Calculated properties

| Compound | Space group | System | Theory | Remark | Electron affinity χ [eV] | observed |
|---|---|---|---|---|---|---|
| Pb$_4$SnSSe$_4$ | C2/m, No. 12 | (0 1 0) facet, t$_{film}$ = 8.5 Å | vdW-DF3-opt1 | - | 3.76 | - |
| LiLuTe$_2$ | R-3m, No. 166 | (11-20) facet, t$_{film}$ = 14.7 Å | PBEsol | - | 3.84 | - |
| alpha-quartz SiO$_2$ | - | (0001) facet, t$_{film}$ = 5.5 Å | LDA | - | 4.55 | SiO2 (amorphous): electron affinity 0.9 eV (300 K, approximate) |
| double perovskite Ca$_2$ScSbO$_6$ | - | (0 1 0) facet, t$_{film}$ = 11.3 Å | r2SCAN | - | 3.48 | - |
| BaMg$_2$O$_3$ | Immm, No. 71 | (1 0 0) facet, t$_{film}$ = 5.3 Å | r2SCAN+D3(BJ) | - | 1.71 | - |
| Cr1 F8 Mn2 Sr1 | Cmmm | (100)-oriented surface, 10.5 Å film | HISS | not the ground state | 2.60 | - |
| Tl$_4$InI$_5$ | - | slab cut parallel to the (010) plane, thickness ~10 Å, Au replacing the outermost In atoms | HSE06 | - | 3.46 | - |
| Hg2Zn3S2Te3 | Imm2 | (010) surface, 4.2 Å film | r2SCAN | - | 3.54 | - |
| Sc2S3 | R-3c | (10-10) surface, 7.4 Å film | HISS | - | 4.23 | - |
| Ba$_2$CdBi$_2$ | Cmc2$_1$, No. 36 | (1 0 0) facet, t$_{film}$ = 5.0 Å | PBEsol | - | 1.85 | - |
| Al$_2$O$_3$ | P6$_3$/mmc, No. 194 | (10-10) facet, t$_{film}$ = 10.5 Å | PBEsol | - | 3.58 | Al2O3 (phase not stated): electron affinity 1.92 eV |
| monoclinic Y$_2$O$_3$ | - | (0 0 1) facet, t$_{film}$ = 22.5 Å | HSE06 | - | 1.28 | Y2O3 (Ia-3): electron affinity 1.84 eV |
| NaAgF$_2$ | R-3m, No. 166 | (1 0 0) facet, t$_{film}$ = 13.6 Å | LDA | - | 4.32 | - |
| arsenopyrite-type FeAsSe | - | (0 1 0) facet, t$_{film}$ = 8.7 Å | HSE06 | - | 4.36 | - |
| BaGeP$_2$ | I-42d, No. 122 | (1 1 0) facet, t$_{film}$ = 15.2 Å | HSE06 | - | 2.66 | - |
| In4GaAs3Sb2 | R3m | (11-20) surface, 6.6 Å film | HSE12+SOC | - | 4.25 | - |
| PbTe$_2$ | Pnnm, No. 58 | (0 0 1) facet, t$_{film}$ = 9.5 Å | SCAN | - | 3.87 | - |
| GaAl$_2$P$_2$Sb | Cm, No. 8 | (0 1 0) facet, t$_{film}$ = 10.0 Å | optB86b-vdW | - | 4.49 | - |
| BaV$_2$F$_{12}$ | P1, No. 1 | 2D sheet, 1 ML | r2SCAN+rVV10 | - | 6.90 | - |
| epsilon-In$_2$S$_3$ | - | (10-10) facet, t$_{film}$ = 5.7 Å | PBEsol+D3(BJ) | - | 4.38 | - |
| ZrSHBr | R3m, No. 160 | 2D sheet, 2-layer-thick film | LDA | doubtful | 6.31 | - |
| BaZnO$_2$ | Pna2$_1$, No. 33 | (0 1 0) facet, t$_{film}$ = 11.0 Å | r2SCAN+D3(BJ) | - | 1.20 | - |
| InMnF$_3$ | Ama2, No. 40 | (1 0 0) facet, t$_{film}$ = 6.1 Å | r2SCAN+rVV10 | not the ground state | 2.71 | - |
| FrCrSe$_2$ | R3m, No. 160 | (11-20) facet, t$_{film}$ = 7.7 Å | HSE06 | - | 2.03 | - |
| ZnO | I4/m, No. 87 | (1 1 0) facet, t$_{film}$ = 17.4 Å | WC | - | 4.51 | ZnO (wurtzite, P63mc): electron affinity 4.35 eV |
| KCN | Pmmn | (001) surface, 15.8 Å film | PBEsol+D3(BJ) | - | 1.79 | - |
| Bi2O2ClBr | P4mm | sheet, 2 layers | HSE06@PBE | - | 4.55 | - |
| Sr2MgS3 | P-3m1 | (10-10) surface, 14.0 Å film | HISS | - | 2.35 | - |
| CdHgAsBr | Pmma, No. 51 | 2D sheet, 1 ML | r2SCAN+D3(BJ) | - | 3.90 | - |
| galena (PbS) | Fm-3m | (110) surface, 12.5 Å film | LDA | - | 3.79 | PbS (Fm-3m): electron affinity 4.6 eV (300 K) |
| InGaSeTe | P3m1, No. 156 | 2D sheet, 3-layer-thick film | HISS | doubtful | 5.05 | - |
| MgCd$_2$Zn$_2$Se$_5$ | R3m, No. 160 | (11-20) facet, t$_{film}$ = 6.2 Å | r2SCAN+D3(BJ)-ATM | - | 3.69 | - |